Formula & Symmetry & Method & Remark & Net moment [μB/atom] \\
\hline
ZrBH & R$\bar{3}$m & DFT (PBEsol) & - & 0.0 \\
K$_{2}$TeCl$_{6}$ & P2$_{1}$/c & r2SCAN+rVV10 & - & 0.0 \\
Y$_{2}$Al$_{3}$C$_{3}$N & P$\bar{6}$m2 & r2SCAN meta-GGA & - & 0.0 \\
LiSi$_{5}$BO$_{12}$ & P2 & r2SCAN meta-GGA & - & 0.0 \\
Ba$_{2}$MgH$_{6}$ & P$\bar{3}$m1 & r2SCAN meta-GGA & - & 0.0 \\
TlYS$_{2}$ & P6$_{3}$/mmc & r2SCAN+rVV10 & - & 0.0 \\
Pd$_{6}$InPo$_{2}$ & I4mm & r2SCAN meta-GGA & - & 0.0 \\
HgAs$_{2}$O$_{3}$ & P6/mmm & optB86b-vdW & - & 0.0 \\
CaAl$_{12}$O$_{19}$ & P6$_{3}$/mmc & r2SCAN meta-GGA & - & 0.0 \\
CsSn$_{2}$Br$_{4}$Cl & I4/mcm & r2SCAN+rVV10 & - & 0.0 \\
BaGaF$_{5}$ & P2$_{1}$2$_{1}$2$_{1}$ & r2SCAN meta-GGA & - & 0.0 \\
NiSe$_{2}$ & Pnnm & r2SCAN+rVV10 & the magnetic order is undecided & 0.1 \\